{"compound": "(0001)-oriented wurtzite Al0.67Sc0.33N between short-circuited titanium-terminated TiN(111) electrodes", "system": "8 cation planes thick, ordered alloy with zigzag chains of the rarer cation, rock-salt TiN strained to fit the film, abrupt single-domain model, polarized from bottom to top, with one N vacancy in the layer of cation plane 5 from the bottom, one per 55 Å², neutral cell", "method": "r2SCAN+rVV10", "remark": "not checked against measurements; the electrode is strained by up to 5.6%", "relaxed vacancy–Sc nearest-neighbor distance [angstrom]": 2.10, "relaxed vacancy–N nearest-neighbor distance [angstrom]": 2.95, "relaxed vacancy–Al nearest-neighbor distance [angstrom]": 1.91}